Calculated properties

At the rev-vdW-DF2 level, CoH(PF2)(PF3)2 adsorbed on Al/Co-terminated CoAl(110) (remark: this method missed its lab check; the program warned about an electronic state; some starts fell apart, so it may be short-lived) shows a formation energy (against Co(s), HF(g), PH3(g) and H2(g)) of -8.09 eV.
According to RPBE//rev-vdW-DF2, AlH adsorbed on Al-terminated γ-TiAl(110) (remark: the same calculation in rev-vdW-DF2 missed its lab check) has a formation energy (against Al(s) and H2(g)) of -0.36 eV.
At the r2SCAN+rVV10//rev-vdW-DF2 level, SiH3 adsorbed on Co/Si-terminated CoSi(100) (remark: the same calculation in rev-vdW-DF2 missed its lab check; the slab's lower magnetic state isn't used) shows a formation energy (against SiH4(g) and H2(g)) of -1.45 eV.
According to RPBE//rev-vdW-DF2, C2H5 adsorbed on Si-terminated NbSi2(10-12) (remark: the same calculation in rev-vdW-DF2 missed its lab check) has a formation energy (against CH4(g) and H2(g)) of 1.24 eV.